Simulation summary

a single H adatom on Co(0001) by RPBE -> shortest interatomic distance to Co at the equilibrium adsorption site (lowest in energy) 1.75 Å, elevation above the unadsorbed surface's outermost atom at the energetically lowest site 0.99 Å, Bader charge at the most stable site -0.34 e, adatom local spin magnetic moment, magnitude, by Hirshfeld analysis at the energetically most favorable site 0.01 Bohr magnetons, energy cost of moving from the fcc to the hcp hollow 0.024 eV
a single Mo adatom on Cu(100) with Co in a quarter of its top layer by PBEsol (remark: functionals disagree on its spin; the added element's arrangement is assumed) -> shortest interatomic distance to Co at the equilibrium adsorption site (lowest in energy) 2.05 Å, elevation above the unadsorbed surface's outermost atom at the energetically lowest site 1.45 Å, Bader charge at the most stable site 0.41 e, adatom local spin magnetic moment, magnitude, by Hirshfeld analysis at the energetically most favorable site 1.19 Bohr magnetons